Calculated properties

Crystal, Symmetry, Method, Remark, ΔHf [eV/atom]
ordered AlP₀.₈Sb₀.₂, Imm2, PET-OMAD-S (machine-learned potential), -, -0.45
Sc2PSe, P4/mmm, r2SCAN, -, -1.82
cesium tin bromide (CsSnBr₃), I4/mcm, HSE06, -, -1.35
NaIrTe2, R3m, LDA, -, -0.44
tungsten titanium nitride (WTiN), P2/m, rVV10, doubtful: it includes the strain energy of another functional's geometry, -0.67
titanium zirconium tantalum sulfide (TiZrTaS₆), P3m1, PBEsol, doubtful: it includes the strain energy of another functional's geometry, -1.36
Cu₁₀InSn intermetallic, C2/m, optB88-vdW, doubtful: it includes the strain energy of another functional's geometry, 0.05
NbMo₄Pt₂Al intermetallic, P-4m2, MACE-MPA-0 (machine-learned potential), -, -0.25
AgInSn intermetallic, Ima2, PET-OMat-S (machine-learned potential), -, -0.04
PdPtSn₄ intermetallic, P4/mmm, HSE06, -, -0.48
ScPtZn intermetallic, I4mm, PBEsol, -, -0.85
strontium calcium silicide (SrCaSi), F-43m, LDA, -, -0.42